According to DFT (PBEsol), Y2GeS in R-3m has an elastic Debye temperature θ_D of 336.8 K. According to r2SCAN meta-GGA, intermetallic HfCuAl in P4/nmm has a ρ(300 K) of 27.8 uOhm cm.